{"formula": "In3N2P", "sg": "P31m", "xc": "DFT-r2SCAN", "ΔHf [eV/atom]": -0.06}
{"formula": "lead silicide Pb5Si3", "sg": "Pm", "xc": "DFT-PBEsol", "ΔHf [eV/atom]": 0.47}
{"formula": "Sr-Au-In-Ag compound Sr4Au4In3Ag", "sg": "P1", "xc": "DFT-r2SCAN", "ΔHf [eV/atom]": -0.67}
{"formula": "Ta-Au compound TaAu5", "sg": "C2/m", "xc": "r2SCAN+rVV10", "ΔHf [eV/atom]": 0.02}